First-principles data

Q: What does r²SCAN on r²SCAN+rVV10 geometries give for the reaction Hf-O + HF → Hf-F + H-O of one molecule with one Hf-O bond in amorphous Hf2Si2O5N2 (at one 2.04 Å bond picked for a low transition state, with the attacked Hf bonded to 2 N and 3 O, and the leaving O to 3 Hf at angles of 100° and 143° to the bond) (remark: barely checked against measurements; a learned potential made the glass; probably about 0.2 eV too low, to judge by coupled cluster on molecules; the search is unsure in glasses with a metal; the attacked bond doesn't fully break)?
A: The transition-state energy (relative to the free gas and the empty glass) is -0.60 eV and the activation barrier (from the molecule's lowest state beside the bond) is 0.11 eV.

Task: estimate the ωB97X-D3(BJ) result for gaseous Si(OtBu) (name: (tert-butoxo)silicon).
Answer: zero-point energy 3.446 eV

Task: estimate the DFT-PBEsol result for Zn in an interstitial position in cubic BAs (in the q = +2 charge state).
Answer: distance from Zn to B (the 4 nearest B) 2.14 Å, stretching force constant between Zn and B (the 4 nearest B) 5.0 eV/Å², distance from Zn to As (the 6 nearest As) 2.51 Å and stretching force constant between Zn and As (the 6 nearest As) 5.0 eV/Å²

Q: What does r²SCAN+rVV10 give for HNMe2 adsorbed on Si0.5Ge0.5(100), with OH on each dimer's Si and H on its Ge, on alternate sides of the row (molecular adsorbate, areal density 0.82 nm⁻²) (remark: one random arrangement of the alloy)?
A: The deformation energy of the surface is 0.17 eV, the deformation energy of the adsorbate is 0.01 eV, the interaction energy of the deformed adsorbate and surface is -1.00 eV and the nonlocal dispersion term of the adsorption energy is -0.19 eV.

Task: estimate the ωB97X-D3(BJ) result for gaseous NiS⁻ (doublet, anion of: nickel monosulfide) (remark: a ground state's spin is unsure).
Answer: zero-point energy 0.029 eV and harmonic wavenumber 460 cm-1

Q: What does B3LYP-D4/C-PCM with 12 explicit outer waters give for the aqueous species MoO2(O2)(OH)⁻ (roughly trigonal bipyramidal, singlet, ligand bound by 2 O; ligand, in any protonation state: peroxide)?
A: The mean bond length from Mo to the ligand's O is 1.970 Å, the mean bond length from Mo to oxo is 1.719 Å, the mean bond length from Mo to hydroxide is 1.917 Å, the number of hydrogen bonds donated to the outer waters is 1 and the number of hydrogen bonds accepted from the outer waters is 6.

Q: What does rev-vdW-DF2//r²SCAN+rVV10 give for the reaction Ru(EtCp)(dmpd) → C14H19Ru* + H* (by C-H scission; Ru(EtCp)(dmpd) = (2,4-dimethylpentadienyl)(ethylcyclopentadienyl)ruthenium) at a full inhibitor layer of trimethoxy(propyl)silane (bound by Si(nPr)(OMe)3 → SiC6H15O3* + ½ H2; 1.9 per nm²) on bare Ru(0001) slab (1.57 nm² periodic slab model) (remark: not checked against measurements; a product has no bond to the surface, and might desorb)?
A: The reaction energy (from the separated reactants to the adsorbed products) is 0.76 eV.

Q: What does PBE0-D3(BJ)//ωB97X-D3(BJ) give for the reaction MgClBr(g) + e⁻ → MgBr(g) + Cl⁻(g) (remark: not checked against measurements)?
A: The thermochemical threshold energy at 0 K is 1.06 eV.

Q: What does r²SCAN+rVV10 give for GeH4 on hydroxylated m-HfO2(-111) (2.3 terminal OH, 2.3 bridging OH, 2.3 H2O per nm²) (molecular adsorbate, areal density 0.76 nm⁻²) (remark: not checked against measurements)?
A: The adsorption energy (negative if bound) is -0.38 eV.

Q: What does r²SCAN ΔSCF on r²SCAN+rVV10 geometries give for a C atom (in C5H3F6O2; bonded to H and 2 C) of reacted hexafluoroacetylacetone (enol) (turned into C5H3F6O2 (with H from the slab, on Si)) on Si(111), with one H on each top Si atom (coverage 0.87 per nm²) (remark: its lab check passed, but had no case like this; other products may be lower)?
A: The core-level C 1s binding energy (from the vacuum level of the adsorbate-free surface, calibrated to one measured line) is 289.42 eV.

Task: estimate the rev-vdW-DF2 result for the reaction Ti(N(CH3)2)2* → Ti(N(CH3)2)* + N(CH3)2* on Al-terminated Al3Ti(110) (remark: this method missed its lab check).
Answer: activation barrier from the adsorbed reactant 1.03 eV

Task: estimate the DFT-PBEsol result for an unsupported 0.8-nm-thick nanosheet with (110) faces, made of CoAl in Pm-3m, #221 (4 monolayers, 300 K, transport along [001], projected onto atomic spheres).
Answer: share of the ballistic conductance (layer 1 from the top, Al/Co) 31.5 % and share of the ballistic conductance (layer 2 from the top, Al/Co) 18.5 %

Task: estimate the DFT (r2SCAN) result for an O atom (bonded to 3 In; 2.98 Å from the defect) at an O vacancy (charge +2; the missing O was bonded to 1 In and 2 Ga; nearest metals Ga at 2.1 Å, In at 2.4 Å, Ga at 2.6 Å, In at 3.3 Å and In at 3.3 Å) in a-In-Ga-O (cation ratio In:Ga = 2:1) (remark: such values missed their lab check; a learned potential made the glass; the sign means little, as η is near 1).
Answer: quadrupole coupling C_Q of ¹⁷O 4.57 MHz and field-gradient asymmetry η 0.91

Task: estimate the r²SCAN+rVV10 result for lone gold adatom on suspended monolayer 1H-MoSe2 with a molybdenum monovacancy (in its adsorbed configuration) (remark: this method missed its lab check).
Answer: distance from the sheet's mid-plane 0.13 Å

Q: What does DFT (r2SCAN) give for diffusion of the Co self-interstitial along the coincidence interface of Si-terminated CoSi2(111) with Ti(0001) (heterointerface cell of 7:12 surface cells at 10.9°, Ti lattice strained to fit by -2.2% and -2.2%) (remark: this method missed its lab check; an idealized interface; the host has moments that may be an artifact; the defect probably lies lower away from the interface; not relaxed in its magnetic state; the interface was relaxed in a higher electronic state)?
A: The migration barrier (along [-101]) is 2.81 eV, the migration barrier (along [1-21]) is 2.81 eV, the migration barrier in the easiest direction minus the bulk's is 0.11 eV and the migration barrier in the easiest direction minus the bulk's, plus the segregation energy is 0.20 eV.

Q: What does r²SCAN on HSE06 geometries give for an indium–oxygen divacancy in cubic In2O3 (charge 0, spin 1/2, on the In site with 6 O at a mean 2.19 Å, about C1 symmetry, nucleus: In with 6 O at 2.05 to 2.28 Å, 2.28 Å from the atom with the most spin) (remark: this charge is never the stable one; the sign means little, as η is near 1)?
A: The quadrupole coupling eQVzz/h of ¹¹⁵In is 186 MHz.